formula, system, method, remark, result
the reaction Ru(dmpd)2* → Ru(CH3C(CH)CHC(CH2)CH3)(dmpd)* + H* on Ru(0001) precovered with 7.5 CO per nm², "1.59 nm² cell, dmpd: 2,4-dimethylpentadienyl", optB88-vdW//rev-vdW-DF2, the same calculation in rev-vdW-DF2 missed its lab check on clean surfaces' barriers, "E_TS − E_IS, with the adsorbed reactant as initial state 0.90 eV; change in apparent activation energy relative to the clean surface, both measured from the gas phase 0.62 eV"
the reaction CH3CH(CH3)OH* → CH3C(CH3)OH* + H* on Mo(110) precovered with 8.0 Cl per nm², 1.12 nm² cell, r2SCAN+rVV10//rev-vdW-DF2, "the same calculation in rev-vdW-DF2 missed its lab check on clean surfaces' barriers; the layer rearranges into a higher form than its reference, and a lower one may exist; the barrier may be too low, as DFT didn't follow the whole path", "E_TS − E_IS, with the adsorbed reactant as initial state 1.48 eV; transition-state energy relative to the gas-phase reactant 0.99 eV"
surface reaction CH₃C(CH₂)NH₂_ads → CH₂C(CH₂)NH₂_ads + H_ads on NiSi(010) terminated by both Ni and Si atoms (axis convention b < a < c), -, RPBE//rev-vdW-DF2, a much lower path may exist, "E_TS − E_IS, with the adsorbed reactant as initial state 1.38 eV; transition-state energy relative to the gas-phase reactant 0.17 eV"
elementary step H₂O* → OH* + H* on PF₃-covered Ir(111) with 2.9 preadsorbed PF₃ per nm², surface cell area 1.03 nm², r2SCAN+rVV10//rev-vdW-DF2, the same calculation in rev-vdW-DF2 missed its lab check on clean surfaces' barriers, "E_TS − E_IS, with the adsorbed reactant as initial state 0.85 eV; reverse activation barrier from the separately adsorbed products 0.67 eV; change in apparent activation energy relative to the clean surface, both measured from the gas phase 0.00 eV"
SiCl₄(ads) → SiCl₃(ads) + Cl(ads) on acac-precovered (2.6 nm⁻²) Co/Si-terminated CoSi(100), "1.56 nm² cell, acac: acetylacetonate", rev-vdW-DF2, this method missed its lab check on clean surfaces' barriers, "E_TS − E_IS, with the adsorbed reactant as initial state 1.51 eV; transition-state energy relative to the gas-phase reactant 1.08 eV"
Al–Cp bond cleavage in CpAl(N(CH₃)₂)2* yielding Al(N(CH₃)₂)2* and surface-bound Cp on the Al/Rh termination of RhAl(110), -, RPBE//rev-vdW-DF2, "an adsorbate's ring lies on the surface, and has nearly left its metal; an earlier saddle may be higher; the top lies below the separated reactants or products", "E_TS − E_IS, with the adsorbed reactant as initial state -0.42 eV"
reaction Zr(CH3)2Cp2* → Zr(cyclo[CCHCHCHCH])(CH3)2(Cp)* + H* on Si-terminated ZrSi2(021) (axes c < a < b), -, RPBE//rev-vdW-DF2, "a lower path, on which other bonds change too, may exist", "E_TS − E_IS, with the adsorbed reactant as initial state 1.75 eV; transition-state energy relative to the gas-phase reactant 1.83 eV"
reaction Rh(CH2CHCHCH2)(Cp)* → Rh(CH2CHCHCH2)* + (Cp)* on Rh(211) precovered with 7.9 NH per nm², surface cell area 1.78 nm², RPBE//rev-vdW-DF2, "the reactant is unbound in this method, so this means little", "E_TS − E_IS, with the adsorbed reactant as initial state 2.10 eV"